Calculated properties

| crystal | space group | system | theory | remark | substitution energy E$_{sub}$ [eV] |
|---|---|---|---|---|---|
| palmierite-type Ba$_{3}$Nb$_{2}$O$_{8}$ | - | strontium-on-barium substitution (4-fold site), 1-in-6 replacement | PBEsol | - | 0.14 |
| Hf5Ru3 | P4/mmm | Pd substituting for Ru (site 1 of 2), 1 in 12 | PET-OMAD-S (machine-learned potential) | - | -0.10 |
| hexagonal La$_{3}$CrAlS$_{7}$ | P6$_{3}$ | chlorine-on-sulfur substitution (site 1 of 3), 1-in-14 replacement | N12 | doubtful: it includes the strain energy of another functional's geometry | 0.46 |
| monoclinic Ti$_{8}$C$_{3}$N$_{4}$ | C2/m | phosphorus-on-carbon substitution (site 2 of 2), 1-in-6 replacement | PBEsol | - | 1.76 |